Simulation summary

| compound | space group | system | method | remark | result |
|---|---|---|---|---|---|
| ordered CoGa0.75Al0.25 | P4/mmm, No. 123 | - | r²SCAN + spin-orbit coupling | - | MCA constant -0.078 MJ/m³; magnetocrystalline anisotropy (MCA) -0.011 meV per magnetic atom |
| minrecordite (CaZn(CO3)2) | - | Zn self-interstitial (Zn_i), in the growth environment that most promotes this defect | r²SCAN with HSE06 band edges | further charges may be stable | defect formation energy at the valence band maximum (q = +1) 0.71 eV |
| RbAuNpS3 | Cmcm, No. 63 | 197Au Mössbauer parameters | r²SCAN+rVV10 | - | quadrupole splitting ΔE_Q of Au -1.91 mm/s; V_zz at the Au nucleus -17.9 ×10²¹ V/m²; EFG asymmetry parameter η at the Au site 0.19 |
| Lu2ZrO5 | Cmcm, No. 63 | Nb substituting for Zr (Nb_Zr) | r²SCAN with HSE06 band edges | - | E(+1/0) - E_VBM 4.22 eV; E_CBM - E(+1/0) 1.58 eV; E(0/−1) - E_VBM 4.97 eV; E_CBM - E(0/−1) 0.83 eV; E(−1/−2) - E_VBM 5.62 eV; E_CBM - E(−1/−2) 0.18 eV |
| Ba2SrTeO6 | R-3, No. 148 | Ba-on-Sr antisite (Ba_Sr), in the growth environment that most promotes this defect | r²SCAN with HSE06 band edges | further charges may be stable | defect formation energy at the valence band maximum (q = +1) -0.38 eV; defect formation energy at the valence band maximum (q = 0) 0.43 eV |
| Y10OsAl3 | P63/mmc | 189Os Mössbauer spectrum | r²SCAN | - | Os quadrupole coupling constant 21.99 mm/s; V_zz at the Os nucleus 30.9 ×10²¹ V/m²; EFG asymmetry parameter η at the Os site 0.00 |
| Co2FeAl | P4/mmm, No. 123 | - | r²SCAN + spin-orbit coupling | - | MCA constant 0.13 MJ/m³; magnetocrystalline anisotropy (MCA) 0.013 meV per magnetic atom; μ₀H_a 0.25 T; magnetic hardness parameter κ 0.31; theoretical maximum energy product 213 kJ/m³ |
| Zr4Co3Ni | Pmm2 | - | r²SCAN + spin-orbit coupling | - | MCA constant 0.059 MJ/m³; magnetocrystalline anisotropy (MCA) 0.016 meV per magnetic atom |